Relaxed structures from a DFT study of Nb on W's site beside P on Se's site in free-standing monolayer 2H-WSe2

They can include metastable forms and reference structures, such as a clean host or a free molecule. Learned potentials proposed many of the starting structures, and made any amorphous part.

A slab (NbPSe71W35), relaxed in HSE06:
108
Lattice="19.7233 0 0 -9.8616 17.0809 0 0 0 19" pbc="T T F"
Se 0.004 1.939 7.793
Se 3.306 1.892 7.844
Se 14.787 4.744 7.85
Se -1.648 4.796 7.814
Se 1.644 4.773 7.846
Se -3.291 7.607 7.848
Se 0.004 7.616 7.843
Se -4.928 10.438 7.846
Se -1.641 10.449 7.847
Se -3.279 13.285 7.849
Se -8.164 16.093 7.791
Se 6.584 1.898 7.858
Se 9.862 1.9 7.865
Se 13.152 1.899 7.869
Se 16.45 1.884 7.891
Se 4.927 4.745 7.864
Se 8.217 4.744 7.863
Se 11.502 4.741 7.863
Se 3.288 7.603 7.85
Se 6.572 7.588 7.864
Se 9.857 7.586 7.859
Se 13.144 7.589 7.853
Se 1.645 10.446 7.855
Se 4.925 10.433 7.859
Se 8.213 10.432 7.861
Se 11.503 10.43 7.853
Se -6.564 13.269 7.851
Se 0.002 13.289 7.856
Se 3.283 13.283 7.864
Se 6.563 13.271 7.864
Se 9.86 13.275 7.85
Se -4.911 16.13 7.855
Se -1.634 16.133 7.855
Se 1.639 16.133 7.865
Se 4.9 16.118 7.852
Se 8.176 16.113 7.867
W 3.296 0.005 9.505
W 6.591 0 9.517
W 9.86 0.002 9.526
W 1.622 2.841 9.487
W 4.933 2.837 9.517
W 8.218 2.848 9.526
W 11.505 2.845 9.527
W -1.595 2.935 9.507
W 14.803 2.855 9.523
W -0.015 5.718 9.497
W 3.284 5.716 9.516
W 6.573 5.69 9.524
W 9.86 5.693 9.524
W 13.151 5.693 9.518
W 16.426 5.705 9.504
W -4.934 8.546 9.51
W 1.646 8.549 9.515
W 4.924 8.539 9.523
W 8.217 8.536 9.523
W 11.502 8.535 9.517
W -1.642 8.555 9.508
W -3.285 11.388 9.511
W -0.001 11.392 9.516
W 3.286 11.384 9.523
W 6.563 11.375 9.524
W 9.863 11.383 9.516
W 13.154 11.374 9.511
W -4.921 14.226 9.511
W -1.641 14.235 9.517
W 1.639 14.232 9.524
W 4.923 14.233 9.527
W 8.215 14.211 9.519
W 11.508 14.216 9.506
Nb -9.768 17.048 9.501
W 6.513 17.044 9.536
W 3.283 17.077 9.529
P -0.019 1.947 10.97
Se 3.27 1.889 11.166
Se 6.574 1.894 11.185
Se 9.86 1.899 11.189
Se 13.157 1.902 11.186
Se 16.473 1.893 11.157
Se 4.919 4.743 11.178
Se 8.216 4.745 11.188
Se 11.507 4.747 11.184
Se -1.648 4.796 11.182
Se 1.626 4.752 11.157
Se 14.799 4.755 11.18
Se -3.288 7.603 11.167
Se -0.003 7.604 11.17
Se 3.28 7.598 11.187
Se 6.571 7.589 11.184
Se 9.862 7.591 11.184
Se 13.151 7.593 11.177
Se -4.927 10.437 11.175
Se -1.645 10.443 11.176
Se 1.639 10.441 11.181
Se 4.924 10.432 11.189
Se 8.219 10.435 11.181
Se 11.508 10.434 11.177
Se -6.566 13.272 11.167
Se -3.285 13.282 11.177
Se -0.004 13.284 11.183
Se 3.281 13.279 11.186
Se 6.569 13.271 11.184
Se 9.87 13.278 11.177
Se -8.163 16.098 11.206
Se -4.922 16.129 11.167
Se -1.642 16.128 11.185
Se 1.636 16.13 11.188
Se 4.895 16.114 11.209
Se 8.195 16.12 11.163

A slab (NbPSe71W35, charge +2, net moment 2 μB), relaxed in HSE06:
108
Lattice="19.7233 0 0 -9.8616 17.0809 0 0 0 19" pbc="T T F"
Se -0.001 1.942 7.797
Se 3.303 1.888 7.839
Se 6.584 1.899 7.849
Se 9.862 1.9 7.849
Se 14.788 4.746 7.844
Se -1.648 4.799 7.802
Se 1.648 4.782 7.825
Se -3.293 7.605 7.843
Se 0.003 7.614 7.84
Se 3.292 7.604 7.84
Se 6.574 7.59 7.848
Se 9.86 7.588 7.849
Se 13.145 7.59 7.844
Se -4.927 10.436 7.842
Se -1.642 10.448 7.838
Se 1.643 10.447 7.841
Se 4.927 10.434 7.846
Se 11.504 10.431 7.847
Se -6.56 13.267 7.846
Se -3.279 13.283 7.843
Se 0 13.287 7.843
Se 6.559 13.268 7.849
Se 9.861 13.281 7.848
Se -8.159 16.095 7.808
Se -4.906 16.127 7.846
Se -1.635 16.131 7.847
Se 4.894 16.116 7.832
Se 13.146 1.899 7.854
Se 16.438 1.883 7.869
Se 4.933 4.746 7.851
Se 8.219 4.744 7.852
Se 11.503 4.743 7.854
Se 8.216 10.433 7.852
Se 3.281 13.281 7.853
Se 1.636 16.133 7.853
Se 8.167 16.107 7.85
W 6.59 0.001 9.512
W 9.859 0.006 9.516
W 4.932 2.84 9.509
W 8.222 2.846 9.517
W 11.502 2.843 9.518
W -1.627 2.939 9.491
W 1.648 2.877 9.482
W 14.794 2.851 9.512
W -3.288 5.7 9.501
W -0.01 5.707 9.494
W 3.284 5.712 9.505
W 6.576 5.696 9.514
W 9.86 5.695 9.516
W 13.151 5.697 9.512
W 4.93 8.541 9.513
W 8.216 8.534 9.514
W 11.506 8.535 9.512
W 14.786 8.544 9.508
W -1.645 8.557 9.504
W 1.651 8.554 9.506
W -3.282 11.386 9.508
W -0.001 11.391 9.509
W 3.284 11.38 9.513
W 6.564 11.377 9.515
W 9.864 11.386 9.512
W 13.155 11.373 9.51
W -8.205 14.214 9.507
W -4.919 14.227 9.509
W -1.639 14.232 9.511
W 1.636 14.231 9.514
W 4.924 14.237 9.516
W 8.202 14.206 9.513
Nb -9.809 17.046 9.505
W 6.502 17.039 9.521
W -6.552 17.074 9.508
W 3.284 17.078 9.517
P -0.011 1.944 10.906
Se 16.46 1.89 11.149
Se 3.276 1.892 11.162
Se 6.576 1.898 11.179
Se 9.861 1.899 11.185
Se 13.151 1.9 11.179
Se 4.925 4.746 11.17
Se 8.217 4.745 11.18
Se 11.506 4.746 11.177
Se -1.642 4.791 11.183
Se 1.635 4.766 11.162
Se 14.797 4.751 11.174
Se -3.288 7.601 11.166
Se 0.001 7.604 11.162
Se 3.285 7.6 11.177
Se 6.572 7.59 11.18
Se 9.862 7.59 11.18
Se 13.15 7.592 11.178
Se -4.925 10.436 11.175
Se -1.642 10.443 11.176
Se 1.639 10.442 11.177
Se 4.925 10.433 11.181
Se 8.218 10.433 11.175
Se 11.507 10.432 11.176
Se -6.56 13.268 11.172
Se -3.281 13.281 11.176
Se -0.002 13.283 11.18
Se 3.279 13.278 11.176
Se 6.56 13.268 11.181
Se 9.865 13.281 11.175
Se -8.158 16.097 11.196
Se -4.91 16.126 11.173
Se -1.638 16.128 11.18
Se 1.635 16.131 11.179
Se 4.89 16.114 11.203
Se 8.173 16.111 11.168

A slab (NbPSe71W35, charge -1, net moment 1 μB), relaxed in r2SCAN+rVV10:
108
Lattice="19.7951 0 0 -9.8975 17.143 0 0 0 19" pbc="T T F"
Se 0.001 1.946 7.793
Se -1.649 4.795 7.846
Se 1.65 4.796 7.847
Se -8.198 16.162 7.844
Se 8.199 16.162 7.845
Se 3.303 1.893 7.871
Se 6.601 1.903 7.876
Se 9.897 1.904 7.878
Se 13.194 1.902 7.875
Se 16.493 1.892 7.87
Se 4.948 4.76 7.87
Se 8.248 4.759 7.877
Se 11.547 4.759 7.876
Se 14.848 4.76 7.868
Se -3.3 7.631 7.863
Se 0 7.642 7.856
Se 3.3 7.631 7.864
Se 6.598 7.617 7.874
Se 9.897 7.616 7.875
Se 13.197 7.617 7.873
Se -4.944 10.474 7.869
Se -1.648 10.485 7.867
Se 1.649 10.484 7.867
Se 4.945 10.474 7.87
Se 8.247 10.473 7.874
Se 11.548 10.474 7.873
Se -6.584 13.32 7.87
Se -3.292 13.332 7.871
Se 0 13.336 7.871
Se 3.292 13.331 7.872
Se 6.585 13.319 7.871
Se 9.898 13.334 7.872
Se -4.926 16.183 7.869
Se -1.643 16.189 7.874
Se 1.643 16.189 7.874
Se 4.927 16.182 7.868
W 9.898 -0.001 9.542
W -1.625 2.884 9.509
W 1.626 2.884 9.509
W 4.945 2.854 9.533
W 8.248 2.855 9.542
W 11.548 2.855 9.541
W 14.851 2.854 9.531
W -3.299 5.729 9.524
W 0 5.741 9.514
W 3.299 5.729 9.526
W 6.595 5.712 9.538
W 9.898 5.713 9.541
W 13.2 5.712 9.536
W -4.945 8.573 9.534
W -1.649 8.581 9.528
W 1.649 8.581 9.529
W 4.946 8.573 9.536
W 8.247 8.569 9.538
W 11.548 8.569 9.537
W -6.59 11.42 9.536
W -3.296 11.428 9.535
W 0 11.432 9.535
W 3.296 11.428 9.536
W 6.59 11.42 9.537
W 9.898 11.428 9.536
W -8.232 14.269 9.531
W -4.938 14.28 9.537
W -1.646 14.284 9.539
W 1.646 14.284 9.539
W 4.938 14.28 9.537
W 8.232 14.27 9.531
Nb -9.896 17.138 9.519
W -6.57 17.128 9.533
W -3.288 17.138 9.539
W 3.289 17.138 9.539
W 6.57 17.128 9.532
P 0 1.957 10.992
Se 3.273 1.9 11.18
Se 6.592 1.904 11.202
Se 9.898 1.905 11.207
Se 13.204 1.904 11.201
Se 16.523 1.901 11.179
Se -1.64 4.778 11.183
Se 1.64 4.778 11.184
Se 4.938 4.761 11.196
Se 8.245 4.762 11.204
Se 11.551 4.762 11.203
Se 14.858 4.761 11.194
Se -3.294 7.623 11.196
Se 0 7.629 11.192
Se 3.294 7.624 11.197
Se 6.595 7.618 11.201
Se 9.898 7.619 11.203
Se 13.201 7.617 11.199
Se -4.943 10.472 11.202
Se -1.648 10.478 11.199
Se 1.647 10.478 11.2
Se 4.943 10.473 11.203
Se 8.247 10.476 11.2
Se 11.548 10.475 11.2
Se -6.588 13.322 11.2
Se -3.294 13.329 11.203
Se 0 13.332 11.204
Se 3.294 13.33 11.203
Se 6.589 13.323 11.2
Se 9.898 13.337 11.194
Se -8.21 16.171 11.205
Se -4.932 16.184 11.204
Se -1.645 16.188 11.207
Se 1.646 16.188 11.207
Se 4.933 16.184 11.204
Se 8.211 16.172 11.204

A slab (NbPSe71W35, charge -1, net moment 1 μB), relaxed in HSE06:
108
Lattice="19.7233 0 0 -9.8616 17.0809 0 0 0 19" pbc="T T F"
Se 0.001 1.937 7.798
Se -1.643 4.779 7.847
Se 1.644 4.779 7.848
Se -8.17 16.104 7.844
Se 8.171 16.104 7.843
Se 3.292 1.886 7.871
Se 6.577 1.897 7.878
Se 9.862 1.898 7.88
Se 13.147 1.897 7.876
Se 16.432 1.887 7.869
Se 4.929 4.744 7.872
Se 8.218 4.743 7.878
Se 11.505 4.743 7.878
Se 14.794 4.744 7.871
Se -3.288 7.603 7.867
Se 0 7.614 7.859
Se 3.288 7.603 7.867
Se 6.574 7.59 7.876
Se 9.862 7.589 7.877
Se 13.149 7.59 7.875
Se -4.926 10.436 7.872
Se -1.643 10.447 7.87
Se 1.643 10.446 7.87
Se 4.926 10.436 7.871
Se 8.217 10.435 7.875
Se 11.506 10.435 7.875
Se -6.561 13.272 7.871
Se -3.281 13.284 7.874
Se 0 13.288 7.874
Se 3.281 13.283 7.873
Se 6.562 13.272 7.871
Se 9.862 13.284 7.872
Se -4.91 16.125 7.87
Se -1.638 16.131 7.876
Se 1.637 16.131 7.875
Se 4.91 16.124 7.869
W 9.862 -0.001 9.54
W 4.926 2.844 9.531
W 8.218 2.846 9.54
W 11.506 2.846 9.54
W 14.798 2.844 9.53
W -1.623 2.875 9.504
W 1.624 2.874 9.504
W -3.286 5.707 9.524
W -0.001 5.719 9.513
W 3.286 5.708 9.524
W 6.572 5.692 9.536
W 9.861 5.692 9.539
W 13.151 5.692 9.535
W -4.928 8.542 9.534
W 4.928 8.542 9.534
W 8.217 8.538 9.536
W 11.506 8.538 9.536
W -1.643 8.55 9.529
W 1.643 8.55 9.529
W -6.566 11.379 9.534
W -3.284 11.387 9.535
W 0 11.391 9.534
W 3.284 11.387 9.535
W 6.566 11.379 9.534
W 9.862 11.387 9.533
W -8.203 14.218 9.527
W -4.921 14.229 9.535
W -1.64 14.234 9.538
W 1.64 14.233 9.537
W 4.921 14.228 9.534
W 8.203 14.218 9.527
W -6.548 17.068 9.53
W -3.277 17.076 9.537
W 3.277 17.077 9.536
W 6.548 17.069 9.529
Nb 9.862 17.071 9.513
P 0 1.948 10.981
Se 3.259 1.893 11.175
Se 6.567 1.898 11.197
Se 9.862 1.898 11.201
Se 13.157 1.898 11.196
Se 16.465 1.893 11.174
Se 4.919 4.744 11.19
Se 8.215 4.745 11.199
Se 11.509 4.745 11.198
Se 14.804 4.744 11.19
Se -1.633 4.759 11.179
Se 1.633 4.76 11.178
Se -3.282 7.595 11.192
Se 0 7.6 11.188
Se 3.282 7.596 11.193
Se 6.571 7.59 11.195
Se 9.862 7.591 11.198
Se 13.152 7.59 11.195
Se -4.926 10.435 11.197
Se -1.642 10.44 11.196
Se 1.642 10.44 11.196
Se 4.926 10.435 11.197
Se 8.218 10.438 11.194
Se 11.506 10.438 11.195
Se -6.567 13.276 11.194
Se -3.283 13.282 11.198
Se 0 13.284 11.199
Se 3.284 13.282 11.198
Se 6.567 13.276 11.194
Se 9.862 13.29 11.186
Se -8.184 16.114 11.197
Se -4.917 16.126 11.199
Se -1.64 16.13 11.202
Se 1.641 16.13 11.201
Se 4.917 16.126 11.197
Se 8.183 16.114 11.196

A slab (NbPSe71W35, charge -2), relaxed in r2SCAN+rVV10:
108
Lattice="19.7951 0 0 -9.8975 17.143 0 0 0 19" pbc="T T F"
Se 0 1.948 7.782
Se -8.208 16.167 7.841
Se 8.209 16.167 7.842
Se 3.296 1.898 7.87
Se 6.599 1.901 7.881
Se 9.898 1.903 7.888
Se 13.197 1.901 7.882
Se 16.499 1.898 7.87
Se -1.648 4.784 7.863
Se 1.648 4.785 7.863
Se 4.947 4.762 7.878
Se 8.247 4.76 7.887
Se 11.548 4.76 7.888
Se 14.849 4.762 7.879
Se -3.297 7.628 7.879
Se 0 7.635 7.874
Se 3.297 7.629 7.879
Se 6.596 7.62 7.887
Se 9.898 7.618 7.889
Se 13.199 7.62 7.888
Se -4.944 10.476 7.885
Se -1.648 10.482 7.885
Se 1.648 10.482 7.885
Se 4.944 10.476 7.886
Se 8.246 10.476 7.888
Se 11.55 10.476 7.887
Se -6.587 13.325 7.88
Se -3.293 13.331 7.885
Se 0 13.334 7.886
Se 3.293 13.332 7.885
Se 6.587 13.325 7.88
Se 9.898 13.334 7.882
Se -4.934 16.185 7.874
Se -1.645 16.187 7.885
Se 1.645 16.187 7.885
Se 4.934 16.184 7.875
Nb 0.001 0.039 9.508
W -1.612 2.86 9.515
W 1.613 2.861 9.514
W 4.943 2.855 9.536
W 8.246 2.853 9.549
W 11.55 2.853 9.55
W 14.853 2.855 9.537
W -3.296 5.723 9.537
W 0 5.731 9.53
W 3.296 5.723 9.536
W 6.594 5.713 9.547
W 13.201 5.712 9.547
W -4.943 8.573 9.549
W -1.647 8.578 9.546
W 1.647 8.578 9.546
W 4.943 8.574 9.549
W -6.59 11.426 9.549
W 6.59 11.426 9.55
W 9.898 11.43 9.547
W -8.235 14.278 9.537
W -4.94 14.284 9.545
W 4.941 14.284 9.546
W 8.235 14.278 9.537
W -6.585 17.13 9.529
W -3.293 17.138 9.546
W 3.294 17.138 9.546
W 6.585 17.13 9.53
W 9.898 5.712 9.551
W 8.246 8.571 9.551
W 11.549 8.571 9.551
W -3.295 11.429 9.551
W 0 11.432 9.552
W 3.295 11.429 9.551
W -1.646 14.284 9.551
W 1.646 14.285 9.552
W 0 17.14 9.551
P 0 1.951 11.102
Se 3.259 1.906 11.181
Se 6.585 1.903 11.208
Se 9.897 1.904 11.213
Se 13.21 1.903 11.208
Se 16.537 1.906 11.182
Se -1.637 4.747 11.191
Se 1.638 4.748 11.191
Se 4.936 4.756 11.202
Se 8.243 4.759 11.212
Se 11.552 4.759 11.212
Se 14.86 4.756 11.203
Se -3.292 7.616 11.21
Se 0 7.617 11.208
Se 3.292 7.616 11.21
Se 6.594 7.617 11.212
Se 9.898 7.618 11.214
Se 13.202 7.617 11.212
Se -4.945 10.475 11.215
Se -1.648 10.477 11.215
Se 1.648 10.477 11.215
Se 4.945 10.475 11.215
Se 8.247 10.48 11.212
Se 11.548 10.48 11.212
Se -6.595 13.335 11.209
Se -3.298 13.334 11.215
Se 0 13.334 11.218
Se 3.298 13.334 11.215
Se 6.596 13.335 11.21
Se 9.898 13.346 11.199
Se -8.235 16.194 11.21
Se -4.949 16.193 11.207
Se -1.65 16.19 11.215
Se 1.65 16.19 11.215
Se 4.949 16.193 11.208
Se 8.236 16.194 11.21

A slab (NbPSe71W35, charge -2), relaxed in HSE06:
108
Lattice="19.7233 0 0 -9.8616 17.0809 0 0 0 19" pbc="T T F"
Se -0.002 1.939 7.782
Se -8.18 16.108 7.841
Se 8.178 16.108 7.843
Se 3.286 1.889 7.867
Se 6.577 1.893 7.885
Se 9.862 1.896 7.894
Se 13.147 1.895 7.887
Se 16.434 1.891 7.868
Se 4.93 4.744 7.88
Se 8.218 4.743 7.893
Se 11.505 4.744 7.894
Se 14.793 4.747 7.882
Se -1.643 4.768 7.862
Se 1.643 4.768 7.86
Se -3.285 7.601 7.884
Se 0.001 7.608 7.877
Se 3.286 7.6 7.883
Se 6.573 7.592 7.893
Se 9.862 7.592 7.896
Se 13.151 7.593 7.894
Se -4.926 10.438 7.892
Se -1.641 10.444 7.892
Se 1.643 10.444 7.892
Se 4.927 10.438 7.893
Se 8.216 10.438 7.894
Se 11.508 10.439 7.893
Se -6.563 13.276 7.884
Se -3.28 13.282 7.891
Se 0.001 13.284 7.895
Se 3.281 13.282 7.893
Se 6.563 13.276 7.885
Se 9.861 13.285 7.885
Se -4.914 16.124 7.876
Se -1.637 16.127 7.891
Se 1.639 16.128 7.892
Se 4.914 16.125 7.879
Nb 0 0.037 9.501
W -1.613 2.85 9.506
W 1.61 2.849 9.504
W 4.925 2.843 9.533
W 14.797 2.846 9.536
W -3.284 5.701 9.535
W 0.001 5.708 9.526
W 3.285 5.699 9.534
W 6.57 5.691 9.548
W 13.152 5.693 9.549
W -1.64 8.546 9.547
W 1.642 8.545 9.547
W 9.862 11.39 9.549
W -8.208 14.227 9.535
W -4.922 14.232 9.546
W 4.923 14.232 9.548
W 8.207 14.227 9.536
W -6.562 17.068 9.524
W -3.281 17.075 9.546
W 3.281 17.077 9.548
W 6.561 17.071 9.527
W 8.216 2.844 9.551
W 11.507 2.845 9.552
W 9.861 5.693 9.554
W -4.926 8.542 9.552
W 4.926 8.541 9.551
W 8.216 8.54 9.554
W 11.507 8.541 9.554
W -6.567 11.385 9.551
W -3.283 11.387 9.554
W 0.001 11.389 9.555
W 3.285 11.386 9.555
W 6.567 11.385 9.552
W -1.64 14.232 9.555
W 1.641 14.232 9.556
W 0 17.079 9.554
P -0.001 1.941 11.093
Se 3.243 1.897 11.171
Se 6.56 1.896 11.203
Se 9.861 1.898 11.212
Se 13.163 1.898 11.205
Se 16.478 1.9 11.174
Se -1.629 4.725 11.182
Se 1.63 4.724 11.181
Se 4.916 4.735 11.197
Se 8.212 4.742 11.21
Se 11.51 4.743 11.211
Se 14.807 4.738 11.199
Se -3.279 7.586 11.207
Se 0.001 7.585 11.203
Se 3.281 7.583 11.206
Se 6.569 7.588 11.21
Se 9.862 7.592 11.213
Se 13.154 7.589 11.211
Se -4.928 10.437 11.214
Se -1.642 10.437 11.214
Se 1.643 10.435 11.214
Se 4.929 10.436 11.214
Se 8.218 10.443 11.211
Se 11.506 10.444 11.21
Se -6.574 13.29 11.205
Se -3.287 13.286 11.213
Se 0 13.284 11.218
Se 3.288 13.285 11.215
Se 6.575 13.289 11.207
Se 9.862 13.301 11.195
Se -8.21 16.14 11.2
Se -4.934 16.135 11.201
Se -1.644 16.132 11.214
Se 1.645 16.132 11.215
Se 4.934 16.136 11.203
Se 8.209 16.14 11.201

A slab (NbPSe71W35, charge +1, net moment 1 μB), relaxed in HSE06:
108
Lattice="19.7233 0 0 -9.8616 17.0809 0 0 0 19" pbc="T T F"
Se -0.001 1.939 7.8
Se 16.424 1.889 7.848
Se 4.936 4.743 7.849
Se -1.649 4.784 7.826
Se 1.65 4.799 7.806
Se -3.29 7.605 7.843
Se -0.002 7.611 7.843
Se 3.292 7.606 7.846
Se 6.58 7.591 7.849
Se -4.926 10.432 7.848
Se -1.645 10.447 7.846
Se 1.644 10.448 7.843
Se 4.927 10.434 7.844
Se 0 13.285 7.848
Se 3.278 13.283 7.846
Se 9.862 13.275 7.848
Se -8.164 16.108 7.846
Se -4.895 16.115 7.839
Se 4.906 16.124 7.848
Se 8.158 16.098 7.81
Se 3.282 1.885 7.873
Se 6.579 1.899 7.858
Se 9.862 1.898 7.855
Se 13.138 1.899 7.852
Se 8.219 4.743 7.857
Se 11.506 4.744 7.856
Se 14.791 4.743 7.856
Se 9.864 7.586 7.852
Se 13.147 7.59 7.853
Se 8.217 10.432 7.851
Se 11.509 10.433 7.854
Se -6.564 13.269 7.857
Se -3.279 13.281 7.853
Se 6.565 13.27 7.854
Se -1.638 16.133 7.857
Se 1.637 16.132 7.853
W 9.863 0.001 9.519
W 13.139 0.002 9.516
W 4.929 2.847 9.515
W 8.222 2.845 9.521
W 11.502 2.847 9.52
W 14.788 2.836 9.513
W -1.641 2.884 9.487
W 1.621 2.938 9.492
W -3.286 5.714 9.507
W 0.009 5.703 9.494
W 3.291 5.703 9.503
W 6.571 5.696 9.515
W 9.862 5.692 9.518
W 13.151 5.695 9.517
W -4.929 8.538 9.515
W 4.935 8.543 9.51
W 8.223 8.536 9.514
W 11.503 8.537 9.516
W -1.648 8.553 9.508
W 1.644 8.556 9.506
W -6.561 11.373 9.516
W -3.287 11.384 9.514
W 0.001 11.388 9.511
W 3.287 11.387 9.51
W 6.565 11.372 9.512
W 9.861 11.382 9.514
W -4.919 14.231 9.518
W -1.636 14.231 9.516
W 1.638 14.231 9.514
W 4.916 14.226 9.512
W 8.218 14.219 9.508
W 11.509 14.215 9.513
W -6.509 17.041 9.522
Nb 9.817 17.036 9.502
W -3.284 17.079 9.52
W 6.547 17.069 9.511
P 0.008 1.937 10.911
Se 3.259 1.891 11.15
Se 6.574 1.9 11.181
Se 9.862 1.897 11.186
Se 13.145 1.897 11.182
Se 16.451 1.892 11.161
Se 4.926 4.749 11.175
Se 8.216 4.746 11.179
Se 11.508 4.746 11.181
Se 14.799 4.744 11.172
Se -1.636 4.769 11.165
Se 1.644 4.79 11.182
Se -3.284 7.601 11.178
Se 0 7.601 11.163
Se 3.287 7.602 11.168
Se 6.576 7.593 11.177
Se 9.862 7.588 11.181
Se 13.149 7.591 11.179
Se -4.924 10.43 11.182
Se -1.641 10.442 11.177
Se 1.644 10.443 11.175
Se 4.926 10.434 11.178
Se 8.215 10.433 11.176
Se 11.507 10.434 11.177
Se -6.565 13.27 11.176
Se -3.278 13.278 11.179
Se 0.002 13.28 11.18
Se 3.28 13.28 11.178
Se 6.566 13.271 11.168
Se 9.859 13.277 11.176
Se -8.173 16.112 11.173
Se -4.893 16.112 11.2
Se -1.637 16.13 11.181
Se 1.641 16.129 11.18
Se 4.91 16.122 11.177
Se 8.161 16.102 11.197

A slab (NbPSe71W35, net moment 2 μB), relaxed in rev-vdW-DF2:
108
Lattice="19.8263 0 0 -9.9132 17.1701 0 0 0 19" pbc="T T F"
Se 0.002 1.948 7.777
Se 3.313 1.896 7.847
Se 16.509 1.899 7.837
Se -1.651 4.795 7.838
Se 1.652 4.801 7.833
Se 4.959 4.772 7.846
Se 14.87 4.772 7.849
Se -3.306 7.642 7.845
Se 3.305 7.64 7.847
Se 0 7.653 7.838
Se -1.651 10.498 7.849
Se 1.65 10.499 7.847
Se -6.59 13.338 7.844
Se 6.59 13.338 7.843
Se 0 13.356 7.85
Se 3.297 13.351 7.849
Se -8.217 16.191 7.834
Se -4.934 16.209 7.846
Se -1.645 16.214 7.85
Se 1.644 16.215 7.848
Se 8.216 16.187 7.824
Se 6.611 1.907 7.855
Se 9.914 1.909 7.853
Se 13.213 1.906 7.853
Se 8.262 4.768 7.854
Se 11.564 4.77 7.852
Se 6.608 7.631 7.852
Se 9.914 7.631 7.854
Se 13.219 7.63 7.852
Se -4.952 10.491 7.851
Se 4.953 10.492 7.85
Se 8.261 10.49 7.851
Se 11.565 10.492 7.854
Se -3.299 13.353 7.853
Se 9.915 13.362 7.86
Se 4.938 16.211 7.851
W 9.913 0 9.535
W 16.506 0 9.526
Nb 19.817 0.007 9.519
W -1.647 2.865 9.506
W 1.64 2.882 9.51
W 4.951 2.866 9.528
W 8.263 2.86 9.535
W 11.565 2.863 9.535
W 14.874 2.861 9.526
W -3.304 5.738 9.524
W 3.308 5.733 9.524
W 6.608 5.723 9.532
W 9.913 5.724 9.535
W 13.218 5.721 9.532
W 0.003 5.754 9.519
W -4.954 8.587 9.533
W -1.652 8.59 9.529
W 1.651 8.594 9.528
W 4.954 8.588 9.532
W 8.259 8.583 9.534
W 11.569 8.584 9.534
W -6.602 11.441 9.534
W -3.3 11.445 9.533
W 3.299 11.445 9.532
W 6.605 11.441 9.533
W 9.91 11.447 9.533
W 0 11.451 9.532
W -8.226 14.287 9.53
W -4.952 14.304 9.533
W -1.648 14.308 9.534
W 1.65 14.309 9.533
W 4.947 14.299 9.531
W 8.227 14.292 9.528
W -6.576 17.16 9.53
W -3.292 17.164 9.534
W 3.288 17.165 9.532
P 0.004 1.961 11
Se 3.288 1.904 11.199
Se 6.604 1.909 11.211
Se 9.914 1.909 11.217
Se 13.221 1.907 11.211
Se 16.536 1.905 11.203
Se -1.643 4.776 11.194
Se 1.645 4.785 11.201
Se 4.951 4.772 11.212
Se 8.26 4.769 11.215
Se 11.566 4.77 11.216
Se 14.878 4.77 11.208
Se -3.301 7.635 11.214
Se 0 7.644 11.213
Se 3.301 7.635 11.211
Se 6.606 7.631 11.214
Se 9.914 7.632 11.215
Se 13.221 7.629 11.214
Se -4.951 10.49 11.216
Se -1.649 10.494 11.215
Se 1.649 10.496 11.215
Se 4.953 10.491 11.215
Se 8.261 10.491 11.215
Se 11.564 10.493 11.214
Se -6.592 13.34 11.223
Se 6.592 13.341 11.219
Se -3.299 13.352 11.215
Se 0.001 13.355 11.216
Se 3.298 13.351 11.216
Se 9.913 13.364 11.202
Se -8.225 16.199 11.213
Se -4.937 16.211 11.219
Se -1.646 16.214 11.219
Se 1.646 16.214 11.219
Se 4.943 16.214 11.209
Se 8.222 16.196 11.218
